Task: estimate the r2SCAN result for AlIn4N3Sb2 (Imm2, orthorhombic).
Answer: mean atomic volume 21.0 Å^3/atom

Task: estimate the PBEsol result for CoMn2Ge (F-43m, cubic) (uniaxial [001] strain of +1.5%) (remark: doubtful; without LO-TO splitting).
Answer: top zone-centre optical mode 269 cm⁻¹

Q: What does TASK give for AlAsO4 (I41md, tetragonal)?
A: The computed lowest direct band-gap energy E_dir is 2.227 eV.

Task: estimate the PBEsol result for TiWNb2C4 (Cm, monoclinic).
Answer: mean atomic volume 10.9 Å^3/atom

Task: estimate the r2SCAN result for Hg2Cd2MgSe5 (R3m, rhombohedral).
Answer: me* 0.05 m_e

Task: estimate the r2SCAN result for SnCa2O4 (Pbam, orthorhombic) (at 6 GPa) (remark: without LO-TO splitting).
Answer: top zone-centre optical mode 646 cm⁻¹

Task: estimate the r2SCAN50 result for zinc-blende CdS (F-43m, cubic) (+1% [001] uniaxial strain, lateral dimensions fixed).
Answer: computed lowest direct band-gap energy E_dir 4.550 eV
When unstrained CdS (sphalerite, F-43m) is measured, the band gap is 2.42 eV (298 K).

Task: estimate the PET-MAD-S 1.6 (machine-learned potential) result for In6As2Se3S (C2, monoclinic).
Answer: mean atomic volume 23.9 Å^3/atom

Task: estimate the HSE12+SOC result for Nb3TaC2As2 (P3m1, trigonal).
Answer: electronic density of states near the Fermi level (within about 0.2 eV) 0.258 states/eV per atom

Task: estimate the PBEsol result for Ga2TeS5 (P1, triclinic).
Answer: polycrystalline shear modulus in the Voigt-Reuss-Hill approximation 9.25 GPa, Hill Young's modulus EH 24.04 GPa, maximum zone-centre phonon frequency ω_max of the modelled cell 386.0 cm⁻¹, Hill-averaged Poisson ratio 0.299, longitudinal sound velocity vl (polycrystalline) 3.042 km/s and aggregate shear-wave velocity VS 1.630 km/s

Task: estimate the r2SCAN result for Nb2LiKO6 (R3, rhombohedral).
Answer: me* 1.07 m_e

Q: What does r2SCAN give for Cu4Sn (I4/m) (+1.6% biaxial strain in the (001) plane, other dimensions held)?
A: The average nearest-neighbour interatomic distance is 2.588 Å, the distance from tin to the closest atom in its first coordination shell is 2.689 Å and the longest Sn bond length in the first coordination shell is 2.741 Å.

Q: What does RPA@r2SCAN give for MgO (Fm-3m)?
A: The formation energy from the elements is -3.07 eV atom⁻¹.
In the lab, it shows a formation enthalpy of -601.7 kJ/mol (298.15 K, coarse-grained).

Q: What does r2SCAN give for Ga2Fe6C (P4/mmm, tetragonal)?
A: The formation energy from the elements is 0.00 eV atom⁻¹.

Q: What does r2SCAN+rVV10 give for TlCaI3 (P21/m, monoclinic)?
A: The cell parameter a is 9.198 Å, the b lattice parameter is 4.588 Å, the unit-cell parameter c is 9.749 Å, the density is 5.078 g cm⁻³, the average nearest-neighbour interatomic distance is 3.147 Å and the angle between the a and c axes of the conventional cell is 96.39 °.

Task: estimate the PBEsol result for SrLa (P-3m1).
Answer: mean atomic volume 42.2 Å^3/atom

Task: estimate the PBEsol+DMFT result for V4Pt (R-3m).
Answer: largest persistent d-electron local moment in the paramagnet 0.286 μ_B, maximum short-time (τ = 0) d-shell moment 1.911 μ_B and quasiparticle mass enhancement 1.304

Task: estimate the HSE06 result for PdLi2F3Cl (Amm2, orthorhombic).
Answer: formation energy from the elements -2.01 eV atom⁻¹

Task: estimate the r2SCAN result for LaMgNS (P4/mmm, tetragonal) (remark: doubtful).
Answer: directionally averaged hole effective mass (harmonic mean) 0.579 m_e

Task: estimate the PBEsol result for Ga2MgGeN4 (I-42m, tetragonal).
Answer: static dielectric constant ε0 9.8

Task: estimate the LDA result for AlAg5 (P4/mmm, tetragonal) (uniaxial [100] strain of -0.75%).
Answer: electronic density of states near the Fermi level (within about 0.2 eV) 0.280 states/eV per atom, strain energy Es 0.118 meV per atom and uniaxial stress (tension positive) -0.740 GPa

Q: What does PET-OMat-S (machine-learned potential) give for CoRuTiP2 (I-4m2, tetragonal)?
A: The mean atomic volume is 13.3 Å^3/atom.

Task: estimate the SCAN+rVV10 result for CaMnS2O8 (C2/m).
Answer: formation energy from the elements -2.17 eV atom⁻¹

Q: What does HSE03 give for CuCdOS (P4/nmm, tetragonal) (+1.5% (100) biaxial strain)?
A: The computed band gap is 0.00 eV.

Task: estimate the r2SCAN result for Rh3Nb2Mn (P4/mmm, tetragonal) (remark: not the ground state).
Answer: computed band gap 0.00 eV

Task: estimate the PBEsol result for Bi4Mg5Ca (P-3m1, trigonal).
Answer: mean atomic volume 28.5 Å^3/atom

Task: estimate the r2SCAN result for W4Ta (R-3m, rhombohedral) (+1% (11-20) biaxial strain).
Answer: computed band gap 0.00 eV

Q: What does PBEsol give for BaGeSb (P-6m2, hexagonal) (at the lattice parameters of BaGeAs)?
A: The (ρλ)_c is 19.43 10⁻¹⁶ Ω m².

Q: What does PBEsol give for Zr3GeO8 (I-42m, tetragonal) (+2% (110) biaxial strain)?
A: The strain energy Es is 8.892 meV per atom and the average in-plane stress (tensile positive) is 6.305 GPa.

Task: estimate the r2SCAN result for AlInCu2O4 (P2/m, monoclinic).
Answer: me* 0.58 m_e

Q: What does PBEsol give for Cd2YPO6 (R-3, rhombohedral)?
A: The directionally averaged hole effective mass (harmonic mean) is 3.143 m_e, the polycrystalline shear modulus in the Voigt-Reuss-Hill approximation is 81.07 GPa, the Hill Young's modulus EH is 212.5 GPa, the Hill-averaged Poisson ratio is 0.311 and the longitudinal sound velocity vl (polycrystalline) is 6.699 km/s.

Task: estimate the r2SCAN result for AgCuB2S2Se2 (C2, monoclinic).
Answer: average distance d_avg from Cu to the 4 nearest atoms 2.410 Å and average distance d_avg from Ag to the 4 nearest atoms 2.526 Å